Compound; Case; Method; Maximum Ru-O bond length within the adsorbate [Å]; Maximum C-O bond length within the adsorbate [Å]; Maximum Ru-C bond length within the adsorbate [Å]
Ru(acac)2(CO)2 adsorbed on Ru(0001) precovered with 5.7 CO per nm²; 1.59 nm² cell, acac: acetylacetonate; rev-vdW-DF2; 2.17; 1.35; 2.09